Computed values

crystal; space group; system; method; total magnetic moment per cell [μB]; largest local spin magnetic moment μ_spin [μB]
MgVPBr; P4/mmm; neutral missing phosphorus atom (Va_P), calculated in a cell of 32 atoms; PW91; 0.001; 2.777